Simulation summary

## AgScSe₂ in R3̄m, temperature: 300, bands: hse06, carriers: holes, doping: 19
AMSET without the carriers' screening of phonons (r²SCAN's bands fitted to HSE06's, with spin-orbit coupling) results
Seebeck coefficient calculated with AMSET at 300 K and a hole concentration of 10¹⁹ cm⁻³: 161 μV K⁻¹
peak thermoelectric power factor (PF) for holes calculated with AMSET at 300 K: 2.5 μW/(cm K²)
maximum p-type power factor along the best axis at 300 K from AMSET: 11.7 μW/(cm K²)
p-type power factor anisotropy at 300 K (AMSET, best-axis peak over worst-axis value at the same doping): 1.7
figure of merit zT at 300 K and optimal hole doping, using an assumed value of κl: 0.07

## KAg₃Sn₄Ge₃Si₃As₁₂ in R3, temperature: 300, bands: hse06, carriers: holes, doping: 19
AMSET without the carriers' screening of phonons (r²SCAN's bands fitted to HSE06's, with spin-orbit coupling) results
Seebeck coefficient calculated with AMSET at 300 K and a hole concentration of 10¹⁹ cm⁻³: 383 μV K⁻¹
peak thermoelectric power factor (PF) for holes calculated with AMSET at 300 K: 23.1 μW/(cm K²)
maximum p-type power factor along the best axis at 300 K from AMSET: 45.7 μW/(cm K²)
p-type power factor anisotropy at 300 K (AMSET, best-axis peak over worst-axis value at the same doping): 3.9
figure of merit zT at 300 K and optimal hole doping, using an assumed value of κl: 0.55

## wurtzite aluminum arsenide, temperature: 300, bands: hse06, carriers: holes, doping: 19
AMSET (r²SCAN's bands fitted to HSE06's, without spin-orbit coupling) results
Seebeck coefficient calculated with AMSET at 300 K and a hole concentration of 10¹⁹ cm⁻³: 322 μV K⁻¹
peak thermoelectric power factor (PF) for holes calculated with AMSET at 300 K: 23.6 μW/(cm K²)
maximum p-type power factor along the best axis at 300 K from AMSET: 25.4 μW/(cm K²)
p-type power factor anisotropy at 300 K (AMSET, best-axis peak over worst-axis value at the same doping): 1.1
figure of merit zT at 300 K and optimal hole doping, using an assumed value of κl: 0.47

## NaSn₃P₃ in Pmc2₁, temperature: 300, bands: hse06, carriers: holes, doping: 19
AMSET without the carriers' screening of phonons (r²SCAN's bands fitted to HSE06's, with spin-orbit coupling) results
Seebeck coefficient calculated with AMSET at 300 K and a hole concentration of 10¹⁹ cm⁻³: 352 μV K⁻¹
peak thermoelectric power factor (PF) for holes calculated with AMSET at 300 K: 9.4 μW/(cm K²)
maximum p-type power factor along the best axis at 300 K from AMSET: 11.7 μW/(cm K²)
p-type power factor anisotropy at 300 K (AMSET, best-axis peak over worst-axis value at the same doping): 2.3
figure of merit zT at 300 K and optimal hole doping, using an assumed value of κl: 0.24